First-principles data

A nanosheet of Ga2TeSe (biaxial in-plane strain ε = +2%) was studied in revPBE (remark: without LO-TO splitting), where its top optical phonon equals 265 cm⁻¹.